Relaxed structures from a DFT study of the reaction O-H* + O-Ta(NMe2)4* → (O)2Ta(NMe2)3* + HNMe2 (later ligand exchange; following O-H* + Ta(NMe2)5 → O-Ta(NMe2)4* + HNMe2; the grafted Ta is bonded to one O of the surface) on hydroxylated α-Al2O3(0001), with 15.3 bridging OH per nm²

They can include metastable forms, forms that only their symmetry keeps from distorting, and reference structures, such as a clean host or a free molecule. Many lattices were held, and may come from another functional. Learned potentials proposed many of the starting structures, and made any amorphous part.

A slab (49 Al, 6 C, 37 H, 3 N, 84 O and 1 Ta atoms), relaxed in r2SCAN+rVV10 with the first 35 atoms held:
180
Lattice="12.5758 0 0 -6.2879 10.891 0 0 0 25" pbc="T T F"
Al 0.001 0 6
Al 8.085 1.556 6
Al 3.594 3.112 6
Al -0.897 4.668 6
Al 7.187 6.224 6
Al 2.696 7.78 6
Al -1.796 9.335 6
O 11.002 0.59 6.137
O 1.299 1.069 6.137
O 3.871 1.453 6.137
O 6.511 2.146 6.137
O 9.383 2.625 6.137
O -0.621 3.009 6.137
O 2.019 3.702 6.137
O 4.892 4.181 6.137
O 7.464 4.565 6.137
O -2.472 5.258 6.137
O 0.401 5.737 6.137
O 2.972 6.121 6.137
O 5.612 6.814 6.137
O -4.091 7.293 6.137
O -1.519 7.677 6.137
O 1.121 8.369 6.137
O 3.994 8.848 6.137
O 6.565 9.233 6.137
O -3.37 9.925 6.137
O -0.498 10.404 6.137
O 2.074 10.788 6.137
Al 5.39 1.038 7.002
Al 0.899 2.594 7.002
Al 8.984 4.149 7.002
Al 4.492 5.705 7.002
Al 0.001 7.261 7.002
Al -4.49 8.817 7.002
Al 3.594 10.373 7.002
Al 2.695 0.515 7.279
Al 10.781 2.074 7.279
Al 6.29 3.634 7.276
Al 1.798 5.189 7.279
Al -2.696 6.741 7.279
Al 5.39 8.299 7.28
Al 0.899 9.853 7.277
O 4.278 0.064 8.281
O 6.785 0.559 8.28
O 9.594 0.935 8.279
O -0.212 1.624 8.279
O 2.3 2.118 8.285
O 5.109 2.486 8.275
O 7.867 3.178 8.277
O 10.383 3.667 8.275
O 0.623 4.042 8.282
O 3.377 4.73 8.281
O 5.887 5.224 8.278
O 8.699 5.595 8.275
O -1.109 6.286 8.277
O 1.403 6.783 8.277
O 4.204 7.154 8.276
O 6.968 7.847 8.274
O -3.093 8.336 8.27
O -0.282 8.709 8.28
O 2.472 9.408 8.278
O 4.988 9.901 8.272
O -4.771 10.269 8.273
Al 8.083 1.56 9.145
Al 3.605 3.11 9.137
Al -0.895 4.663 9.145
Al 7.187 6.23 9.165
Al 2.699 7.784 9.151
Al -1.799 9.324 9.151
Al -6.285 10.89 9.151
Al 5.389 1.026 9.6
Al 0.899 2.59 9.611
Al 8.982 4.156 9.603
Al 4.493 5.708 9.609
Al 0 7.256 9.606
Al -4.499 8.805 9.606
Al 3.59 10.385 9.608
O 7.455 4.793 10.446
O 8.297 7.176 10.444
O 3.795 8.753 10.439
O 6.56 9.472 10.438
O 8.346 0.135 10.47
O 11.181 0.495 10.464
O 1.116 0.964 10.463
O 3.874 1.658 10.462
O 6.677 2.045 10.467
O 9.19 2.525 10.461
O -0.611 3.235 10.464
O 2.212 3.597 10.495
O 4.695 4.065 10.47
O -2.277 5.136 10.455
O 0.235 5.632 10.459
O 2.98 6.321 10.474
O 5.793 6.7 10.458
O -1.525 7.884 10.455
O 1.311 8.243 10.469
O -3.184 9.794 10.459
O -0.69 10.289 10.471
Al 6.303 3.687 11.349
Al 2.696 0.478 11.379
Al 10.779 2.086 11.397
Al 1.814 5.19 11.394
Al -2.715 6.709 11.401
Al 5.4 8.317 11.373
Al 0.895 9.845 11.366
Al 12.55 0.025 11.726
Al 8.071 1.602 11.705
Al 3.556 3.083 11.689
Al -0.892 4.694 11.7
Al 2.701 7.815 11.723
Al -1.833 9.283 11.721
Al 7.167 6.224 11.765
O -0.261 8.87 12.545
O 6.861 0.505 12.608
O 9.583 1.121 12.58
O -0.429 1.549 12.628
O 2.47 1.934 12.581
O 5.106 2.739 12.648
O 7.656 3.129 12.554
O -2.031 3.585 12.59
O 0.648 4.244 12.581
O 8.714 5.803 12.598
O -1.29 6.207 12.602
H 4.474 6.506 12.607
O 1.656 6.622 12.644
H -0.564 6.852 12.609
O 4.241 7.442 12.574
O 6.789 7.797 12.551
O -2.973 8.181 12.581
H 7.558 8.39 12.584
O 2.249 9.351 12.605
O 5.11 9.802 12.562
H 3.019 9.948 12.65
O -4.771 10.419 12.55
O -2.23 10.797 12.646
H 4.911 0.357 12.661
H 0.322 2.165 12.663
H 8.877 4.85 12.686
O 6.022 5.124 12.661
H 5.594 1.919 12.837
O 3.334 4.517 12.806
H 7.225 0.197 13.445
H 2.844 1.682 13.43
H 0.701 4.662 13.444
H 2.125 6.377 13.45
H -2.744 7.814 13.439
H 5.367 9.431 13.411
H 9.756 1.395 13.482
H 7.271 3.192 13.463
H -1.689 3.341 13.455
H -0.064 8.99 13.474
H -4.605 10.631 13.469
Ta 4.818 4.442 14.097
H 1.786 3.282 14.292
H 6.728 6.836 14.699
N 6.395 3.401 14.998
H 5.531 8.085 14.988
H 5.501 1.495 15.055
H 7.676 5.073 15.108
H 7.284 1.49 15.182
N 4.793 6.124 15.157
C 2.114 3.245 15.325
C 5.865 7.088 15.309
H 3.255 7.551 15.28
N 3.518 3.571 15.432
C 6.361 2.033 15.464
H 8.437 3.541 15.52
C 7.502 4.12 15.61
H 1.901 2.236 15.721
H 2.788 5.9 15.772
C 3.592 6.637 15.796
H 1.494 3.936 15.929
H 6.162 7.157 16.367
H 6.297 1.97 16.562
H 7.339 4.309 16.685
C 3.909 3.457 16.829
H 3.785 6.903 16.846
H 4.942 3.771 16.98
H 3.794 2.428 17.202
H 3.268 4.096 17.457

A slab (49 Al, 6 C, 37 H, 3 N, 84 O and 1 Ta atoms), relaxed in r2SCAN+rVV10 with the first 35 atoms held:
180
Lattice="12.5758 0 0 -6.2879 10.891 0 0 0 25" pbc="T T F"
Al 0.001 0 6
Al 8.085 1.556 6
Al 3.594 3.112 6
Al -0.897 4.668 6
Al 7.187 6.224 6
Al 2.696 7.78 6
Al -1.796 9.335 6
O 11.002 0.59 6.137
O 1.299 1.069 6.137
O 3.871 1.453 6.137
O 6.511 2.146 6.137
O 9.383 2.625 6.137
O -0.621 3.009 6.137
O 2.019 3.702 6.137
O 4.892 4.181 6.137
O 7.464 4.565 6.137
O -2.472 5.258 6.137
O 0.401 5.737 6.137
O 2.972 6.121 6.137
O 5.612 6.814 6.137
O -4.091 7.293 6.137
O -1.519 7.677 6.137
O 1.121 8.369 6.137
O 3.994 8.848 6.137
O 6.565 9.233 6.137
O -3.37 9.925 6.137
O -0.498 10.404 6.137
O 2.074 10.788 6.137
Al 5.39 1.038 7.002
Al 0.899 2.594 7.002
Al 8.984 4.149 7.002
Al 4.492 5.705 7.002
Al 0.001 7.261 7.002
Al -4.49 8.817 7.002
Al 3.594 10.373 7.002
Al 2.695 0.52 7.28
Al 10.781 2.074 7.279
Al 6.288 3.63 7.277
Al 1.798 5.187 7.279
Al -2.693 6.743 7.277
Al 5.388 8.3 7.28
Al 0.899 9.853 7.278
O 4.276 0.066 8.279
O 6.788 0.557 8.274
O 9.6 0.932 8.275
O -0.214 1.623 8.278
O 2.297 2.118 8.281
O 5.108 2.49 8.277
O 7.867 3.179 8.283
O 10.379 3.672 8.275
O 0.619 4.041 8.277
O 3.378 4.733 8.279
O 5.89 5.228 8.276
O 8.695 5.596 8.277
O -1.116 6.29 8.274
O 1.399 6.78 8.273
O 4.208 7.155 8.281
O 6.967 7.848 8.278
O -3.094 8.34 8.274
O -0.282 8.711 8.272
O 2.485 9.401 8.281
O 4.99 9.893 8.28
O -4.774 10.269 8.278
Al 8.091 1.547 9.146
Al -0.895 4.668 9.143
Al 7.184 6.228 9.136
Al -1.792 9.33 9.148
Al 0 0.003 9.154
Al 3.596 3.112 9.154
Al 2.691 7.776 9.155
Al 5.382 1.03 9.602
Al 0.899 2.599 9.613
Al 8.979 4.149 9.604
Al 4.484 5.714 9.607
Al 0.006 7.261 9.607
Al -4.495 8.826 9.606
Al 3.596 10.364 9.614
O 0.206 5.623 10.443
O 8.313 7.182 10.439
O 1.316 8.264 10.444
O 8.367 0.121 10.461
O 11.185 0.481 10.461
O 1.111 0.969 10.466
O 3.871 1.686 10.455
O 6.695 2.023 10.452
O 9.192 2.521 10.461
O -0.628 3.23 10.454
O 2.211 3.601 10.484
O 4.704 4.092 10.46
O 7.446 4.792 10.475
O -2.295 5.146 10.459
O 2.972 6.334 10.464
O 5.794 6.696 10.478
O -1.514 7.904 10.455
O 3.814 8.723 10.478
O 6.559 9.462 10.457
O -3.183 9.816 10.464
O -0.68 10.298 10.459
Al 6.272 3.598 11.333
Al 2.698 0.526 11.381
Al 10.779 2.071 11.382
Al 1.791 5.193 11.401
Al -2.677 6.746 11.376
Al 5.388 8.293 11.41
Al 0.913 9.843 11.381
Al 12.551 0.014 11.724
Al 8.059 1.58 11.717
Al 3.572 3.153 11.734
Al -0.924 4.684 11.701
Al 7.197 6.266 11.685
Al 2.7 7.777 11.728
Al -1.81 9.365 11.715
O 1.502 6.677 12.527
O 6.81 7.793 12.548
O 6.944 0.445 12.602
O 9.594 1.118 12.572
O -0.431 1.537 12.627
O 2.462 1.993 12.612
O 5.13 2.712 12.55
O 7.656 3.142 12.587
O -2.053 3.559 12.594
H 8.439 3.724 12.586
O 0.609 4.21 12.555
O 8.71 5.774 12.56
O -1.312 6.209 12.612
H -0.544 6.811 12.615
O -2.93 8.223 12.598
H 7.543 8.434 12.571
O -0.273 8.889 12.564
O 2.281 9.307 12.615
O 5.102 9.778 12.561
H 3.042 9.915 12.636
O -4.766 10.434 12.56
O -2.213 10.886 12.619
H 4.829 0.612 12.651
H 0.323 2.153 12.657
O 3.209 4.67 12.694
O 6.066 5.202 12.731
O 4.24 7.287 12.686
H 7.335 0.167 13.435
H 2.896 1.672 13.409
H 5.183 3.14 13.437
H -1.664 3.285 13.43
H 6.635 4.723 13.355
H -2.527 7.937 13.423
H 9.762 1.388 13.475
H 0.722 4.526 13.452
H 8.856 6.068 13.461
H 1.782 6.499 13.456
H -0.109 9.162 13.468
H 5.265 9.522 13.471
H -4.607 10.675 13.474
Ta 4.254 5.797 13.927
H 6.26 8.363 14.397
H 3.091 3.048 14.903
N 4.927 4.07 14.953
H 1.638 4.268 15.004
N 2.525 6.18 14.986
H 6.746 2.99 15.153
H 0.489 5.625 15.2
H 3.025 8.214 15.235
H 4.484 2.02 15.282
H 1.298 7.856 15.338
C 4.044 3.023 15.433
H 6.882 4.754 15.354
C 1.504 5.258 15.442
N 5.247 6.844 15.41
C 5.902 8.135 15.397
C 6.242 3.887 15.547
C 2.302 7.483 15.599
H 5.237 8.936 15.772
H 6.782 8.135 16.062
H 3.835 3.12 16.513
H 1.539 5.133 16.536
H 6.176 3.775 16.641
H 2.36 7.433 16.695
C 5.095 6.445 16.801
H 4.491 5.542 16.895
H 6.072 6.264 17.277
H 4.61 7.245 17.382

A slab (49 Al, 6 C, 37 H, 3 N, 84 O and 1 Ta atoms), relaxed in r2SCAN+rVV10 with the first 35 atoms held:
180
Lattice="12.5758 0 0 -6.2879 10.891 0 0 0 25" pbc="T T F"
Al 0.001 0 6
Al 8.085 1.556 6
Al 3.594 3.112 6
Al -0.897 4.668 6
Al 7.187 6.224 6
Al 2.696 7.78 6
Al -1.796 9.335 6
O 11.002 0.59 6.137
O 1.299 1.069 6.137
O 3.871 1.453 6.137
O 6.511 2.146 6.137
O 9.383 2.625 6.137
O -0.621 3.009 6.137
O 2.019 3.702 6.137
O 4.892 4.181 6.137
O 7.464 4.565 6.137
O -2.472 5.258 6.137
O 0.401 5.737 6.137
O 2.972 6.121 6.137
O 5.612 6.814 6.137
O -4.091 7.293 6.137
O -1.519 7.677 6.137
O 1.121 8.369 6.137
O 3.994 8.848 6.137
O 6.565 9.233 6.137
O -3.37 9.925 6.137
O -0.498 10.404 6.137
O 2.074 10.788 6.137
Al 5.39 1.038 7.002
Al 0.899 2.594 7.002
Al 8.984 4.149 7.002
Al 4.492 5.705 7.002
Al 0.001 7.261 7.002
Al -4.49 8.817 7.002
Al 3.594 10.373 7.002
Al 2.695 0.519 7.278
Al 10.78 2.074 7.279
Al 6.29 3.631 7.277
Al 1.797 5.189 7.281
Al -2.693 6.742 7.277
Al 5.388 8.299 7.279
Al 0.9 9.854 7.278
O 4.274 0.073 8.283
O 6.785 0.561 8.275
O 9.599 0.931 8.274
O -0.214 1.623 8.28
O 2.296 2.119 8.285
O 5.103 2.49 8.285
O 7.87 3.177 8.274
O 10.384 3.668 8.275
O 0.618 4.042 8.285
O 3.374 4.732 8.282
O 5.887 5.224 8.275
O 8.703 5.599 8.269
O -1.11 6.29 8.281
O 1.399 6.78 8.279
O 4.206 7.152 8.28
O 6.972 7.846 8.274
O -3.091 8.341 8.27
O -0.28 8.713 8.271
O 2.48 9.401 8.276
O 4.991 9.892 8.272
O -4.774 10.271 8.278
Al 8.088 1.554 9.146
Al 7.189 6.22 9.138
Al -1.788 9.331 9.141
Al 6.281 10.889 9.148
Al 3.591 3.119 9.151
Al -0.899 4.666 9.159
Al 2.694 7.78 9.162
Al 5.39 1.043 9.606
Al 0.893 2.602 9.612
Al 8.988 4.148 9.601
Al 4.488 5.717 9.61
Al 0.008 7.257 9.61
Al -4.498 8.817 9.598
Al 3.588 10.366 9.609
O 7.473 4.793 10.443
O 8.315 7.188 10.441
O -1.513 7.909 10.449
O -3.181 9.812 10.449
O 8.356 0.125 10.454
O 11.185 0.473 10.456
O 1.113 0.978 10.47
O 3.855 1.689 10.478
O 6.694 2.042 10.457
O 9.194 2.518 10.456
O -0.62 3.225 10.474
O 2.197 3.59 10.508
O 4.698 4.088 10.471
O -2.28 5.136 10.455
O 0.216 5.614 10.468
O 2.971 6.322 10.471
O 5.808 6.704 10.454
O 1.312 8.259 10.451
O 3.806 8.737 10.458
O 6.564 9.46 10.452
O -0.686 10.306 10.462
Al 2.688 0.505 11.33
Al 10.767 2.064 11.378
Al 6.305 3.647 11.375
Al 1.787 5.201 11.41
Al -2.678 6.74 11.359
Al 5.39 8.288 11.406
Al 0.911 9.844 11.378
Al 8.052 1.578 11.714
Al 3.61 3.165 11.718
Al -0.897 4.67 11.738
Al 7.197 6.262 11.692
Al 2.705 7.789 11.743
Al -1.816 9.364 11.709
Al 6.257 10.89 11.719
O 5.142 2.663 12.54
O 8.725 5.774 12.549
O 1.529 6.686 12.544
O -4.743 10.471 12.522
O 4.062 0.026 12.602
O 6.93 0.443 12.601
H 4.845 0.61 12.6
O 9.586 1.098 12.558
O -0.469 1.507 12.615
O 7.668 3.11 12.614
O -2.05 3.551 12.603
H 8.435 3.711 12.637
O 6.066 5.142 12.57
O -1.321 6.229 12.57
H -0.555 6.833 12.586
O 4.239 7.373 12.607
O 6.803 7.777 12.595
O -2.939 8.236 12.595
H 7.556 8.39 12.612
O -0.285 8.895 12.567
O 2.27 9.322 12.612
O 5.128 9.767 12.583
H 3.03 9.93 12.65
H 0.256 2.14 12.705
O 0.581 4.256 12.725
H 4.435 6.43 12.704
O 2.498 2.07 12.78
O 3.087 4.56 12.755
H 7.339 0.158 13.424
H 3.072 1.557 13.371
H -1.673 3.273 13.443
H 6.473 4.857 13.393
H -2.53 7.939 13.413
H 5.364 9.393 13.437
H -4.572 10.645 13.447
H 9.759 1.36 13.463
H 5.303 2.901 13.454
H 8.867 6.067 13.45
H 1.66 6.474 13.483
H -0.113 9.174 13.467
Ta 1.861 3.902 14.171
H 4.804 4.822 14.354
H -0.675 5.681 14.575
H 0.443 0.409 14.819
H 2.171 0.82 15.1
N 0.841 2.451 15.147
H 0.027 7.215 15.076
H 11.343 2.085 15.234
H 5.603 3.473 15.237
N 1.342 5.565 15.205
C 4.781 4.216 15.256
C 0.006 6.133 15.292
C 1.139 1.059 15.374
N 3.484 3.592 15.402
H -0.767 3.785 15.479
C -0.474 2.753 15.678
H 3.239 5.964 16.048
H 2.138 7.345 15.996
H 5.01 4.866 16.118
C 2.2 6.258 16.159
H -0.394 6.015 16.312
H 1.03 0.803 16.441
C 3.439 2.953 16.709
H 4.194 2.154 16.791
H -0.512 2.604 16.77
H 2.456 2.534 16.914
H 1.884 6.062 17.195
H 3.668 3.685 17.5

A slab (49 Al, 6 C, 37 H, 3 N, 84 O and 1 Ta atoms), relaxed in r2SCAN+rVV10 with the first 35 atoms held:
180
Lattice="12.5758 0 0 -6.2879 10.891 0 0 0 25" pbc="T T F"
Al 0.001 0 6
Al 8.085 1.556 6
Al 3.594 3.112 6
Al -0.897 4.668 6
Al 7.187 6.224 6
Al 2.696 7.78 6
Al -1.796 9.335 6
O 11.002 0.59 6.137
O 1.299 1.069 6.137
O 3.871 1.453 6.137
O 6.511 2.146 6.137
O 9.383 2.625 6.137
O -0.621 3.009 6.137
O 2.019 3.702 6.137
O 4.892 4.181 6.137
O 7.464 4.565 6.137
O -2.472 5.258 6.137
O 0.401 5.737 6.137
O 2.972 6.121 6.137
O 5.612 6.814 6.137
O -4.091 7.293 6.137
O -1.519 7.677 6.137
O 1.121 8.369 6.137
O 3.994 8.848 6.137
O 6.565 9.233 6.137
O -3.37 9.925 6.137
O -0.498 10.404 6.137
O 2.074 10.788 6.137
Al 5.39 1.038 7.002
Al 0.899 2.594 7.002
Al 8.984 4.149 7.002
Al 4.492 5.705 7.002
Al 0.001 7.261 7.002
Al -4.49 8.817 7.002
Al 3.594 10.373 7.002
Al 2.695 0.521 7.28
Al 10.78 2.075 7.278
Al 6.288 3.63 7.278
Al 1.798 5.186 7.281
Al -2.694 6.742 7.276
Al 5.39 8.299 7.278
Al 0.9 9.856 7.277
O 4.279 0.07 8.281
O 6.787 0.559 8.278
O 9.598 0.931 8.273
O -0.215 1.625 8.277
O 2.297 2.119 8.281
O 5.108 2.491 8.284
O 7.869 3.175 8.275
O 10.381 3.668 8.276
O 0.614 4.048 8.284
O 3.377 4.732 8.285
O 5.885 5.223 8.273
O 8.702 5.599 8.268
O -1.111 6.291 8.282
O 1.397 6.782 8.282
O 4.204 7.152 8.279
O 6.972 7.847 8.271
O -3.089 8.34 8.272
O -0.28 8.712 8.279
O 2.477 9.401 8.28
O 4.992 9.894 8.272
O -4.772 10.268 8.273
Al 0.004 0.001 9.15
Al 8.087 1.554 9.147
Al 7.186 6.22 9.134
Al -1.795 9.337 9.143
Al 3.596 3.107 9.166
Al -0.905 4.664 9.16
Al 2.696 7.781 9.155
Al 5.384 1.042 9.614
Al 0.894 2.589 9.609
Al 8.981 4.147 9.604
Al 4.489 5.708 9.608
Al -0.002 7.266 9.6
Al -4.491 8.826 9.6
Al 3.599 10.372 9.603
O 7.462 4.787 10.439
O 5.805 6.705 10.446
O 8.305 7.185 10.433
O 3.814 8.739 10.449
O 8.365 0.123 10.452
O 11.188 0.478 10.453
O 1.116 0.959 10.453
O 3.872 1.69 10.472
O 6.691 2.034 10.471
O 9.193 2.517 10.458
O -0.615 3.241 10.468
O 2.196 3.599 10.472
O 4.686 4.091 10.488
O -2.282 5.14 10.456
O 0.205 5.648 10.483
O 2.962 6.332 10.471
O -1.518 7.9 10.461
O 1.312 8.241 10.48
O 6.569 9.46 10.45
O -3.175 9.82 10.453
O -0.671 10.293 10.468
Al 1.774 5.176 11.342
Al 2.706 0.528 11.392
Al 10.779 2.074 11.374
Al 6.285 3.637 11.382
Al -2.713 6.73 11.356
Al 5.412 8.3 11.395
Al 0.931 9.846 11.361
Al 12.557 0.01 11.717
Al 8.058 1.575 11.717
Al 7.179 6.258 11.685
Al 2.763 7.782 11.73
Al -1.812 9.354 11.699
Al 3.557 3.191 11.766
Al -0.902 4.689 11.754
O 8.692 5.755 12.536
O 6.947 0.413 12.607
O 9.601 1.101 12.56
O -0.424 1.549 12.579
O 2.423 2.006 12.563
H 0.34 2.154 12.585
O 5.099 2.689 12.587
O 7.653 3.095 12.622
O 10.515 3.557 12.594
H 8.411 3.708 12.639
O 6.066 5.13 12.563
O -1.417 6.204 12.624
O 4.278 7.377 12.584
O 6.806 7.779 12.588
O -2.962 8.236 12.567
H 7.563 8.391 12.6
O -0.261 8.82 12.58
O 2.284 9.304 12.602
O 5.128 9.781 12.577
O -4.76 10.442 12.552
O -2.205 10.861 12.626
H 4.814 0.612 12.662
O 0.581 4.336 12.704
O 3.061 4.675 12.714
H 4.464 6.431 12.685
O 1.627 6.684 12.698
H -0.808 6.938 12.746
H 3.046 9.91 12.656
H 0.832 7.239 12.767
H 7.38 0.14 13.421
H -1.697 3.31 13.448
H 6.487 4.864 13.385
H 8.893 5.992 13.441
H -0.151 9.218 13.448
H 5.383 9.41 13.426
H 9.769 1.361 13.466
H 2.62 1.849 13.49
H 5.296 2.918 13.496
H -2.687 7.991 13.453
H -4.578 10.638 13.472
Ta 1.748 4.941 14.209
H 4.79 5.082 14.242
H -0.184 2.544 14.599
H 1.186 7.964 14.908
H -0.605 7.909 14.979
H 0.913 1.267 15.081
H 5.08 6.617 15.064
C 4.621 5.622 15.166
N 0.366 6.049 15.19
C 0.588 2.293 15.321
N 1.688 3.235 15.283
H -1.725 5.81 15.297
N 3.199 5.701 15.411
C 0.329 7.477 15.382
H -0.792 4.353 15.671
C -0.805 5.439 15.781
H 3.022 1.785 16.045
H 5.134 5.104 15.996
H 3.555 3.471 16.235
H 0.143 2.257 16.329
C 2.687 2.815 16.255
H 0.342 7.734 16.454
C 2.988 6.301 16.717
H 3.35 7.342 16.741
H -0.876 5.665 16.858
H 1.937 6.283 16.996
H 2.274 2.811 17.276
H 3.557 5.751 17.484
